DFT results

Ba10Bi4O3 (space group I4/mmm) was studied in r²SCAN, where its ρ equals 6.38 g/cm³, its decomposition energy ΔE_d (compound minus competing phases) equals 36 meV per atom, its crystal binding energy relative to isolated atoms equals 3.93 eV atom⁻¹ and its DOS(E_F) equals 0.45 per eV per atom.

AgGe2Te3 (space group Immm) was studied in r²SCAN+rVV10, where its ρ equals 6.97 g/cm³, its decomposition energy ΔE_d (compound minus competing phases) equals 24 meV per atom, its crystal binding energy relative to isolated atoms equals 3.16 eV atom⁻¹ and its DOS(E_F) equals 0.41 per eV per atom.

Within r²SCAN, β-gallium oxide hydroxide is found to have a ρ of 5.39 g/cm³, a decomposition energy ΔE_d (compound minus competing phases) of 14 meV per atom and a crystal binding energy relative to isolated atoms of 4.39 eV atom⁻¹. Experiment gives GaO(OH) (orthorhombic, Pnma) a density of 5.2 g/cm³.

Within r²SCAN, Zr4Ta2C5 (space group C2/m) is found to have a ρ of 8.83 g/cm³, a decomposition energy ΔE_d (compound minus competing phases) of -1 meV per atom, a crystal binding energy relative to isolated atoms of 7.90 eV atom⁻¹ and a DOS(E_F) of 0.25 per eV per atom.

Within r²SCAN+U, Li2Mn3(BO3)3 (space group P-1) is found to have a ρ of 3.32 g/cm³ and a decomposition energy ΔE_d (compound minus competing phases) of 48 meV per atom.

Na3CdIn (space group P21/m) was studied in r²SCAN, where its ρ equals 3.82 g/cm³, its decomposition energy ΔE_d (compound minus competing phases) equals 10 meV per atom, its crystal binding energy relative to isolated atoms equals 1.49 eV atom⁻¹ and its DOS(E_F) equals 0.30 per eV per atom.

Within r²SCAN, Al2BiP (space group I-42d) is found to have a ρ of 4.77 g/cm³, a decomposition energy ΔE_d (compound minus competing phases) of 59 meV per atom and a crystal binding energy relative to isolated atoms of 3.53 eV atom⁻¹.

CaPtGa (space group Pnma) was studied in r²SCAN, where its ρ equals 8.52 g/cm³, its decomposition energy ΔE_d (compound minus competing phases) equals -25 meV per atom, its crystal binding energy relative to isolated atoms equals 4.52 eV atom⁻¹ and its DOS(E_F) equals 0.55 per eV per atom.